[r²SCAN] As1 K1 Te1 in R-3m: E_form = -0.7 eV per atom
[r²SCAN] B12 Cs2 F48 Mg5 in P-1: E_form = -3.3 eV per atom
[r²SCAN] Co1 Pd2 in I4/mmm: E_form = 0.0 eV per atom
[r²SCAN+rVV10] NaCa4AlSn3Te4O24 in P312: E_form = -2.1 eV per atom
[r²SCAN] Al1 F7 Ni1 in P2_1/c: E_form = -2.6 eV per atom
[r²SCAN+rVV10] Ag3 Cs2 Cu3 Ge8 S24 Si6 in P2: E_form = -0.6 eV per atom
[r²SCAN+rVV10] Ra1 S4 Se3 in P3: E_form = -0.5 eV per atom
[r²SCAN] C1 Li1 O2 Ti2 in Cmc2_1, non-spin-polarized: E_form = -2.3 eV per atom